Calculated properties

GGA-PBEsol gives a sheet of NbS2 an electron work function of 6.09 eV.
CHGNet 0.3.0 (machine-learned potential) gives AlBNAs (space group R3m) (remark: without LO-TO splitting) a highest Γ-point phonon frequency of 649 cm-1.
DFT-LDA predicts that ordered InP₀.₂₅As₀.₅Sb₀.₂₅ (space group Pm) has a shortest In nearest-neighbour distance of 2.548 Å and a maximum first-shell In–neighbour separation r_max of 2.767 Å.
MS2 gives a two-dimensional crystal of Bi2 Br2 Sn1 Zr1 (remark: doubtful) a DOS within ~0.2 eV of E_F of 0.412 states/eV per atom.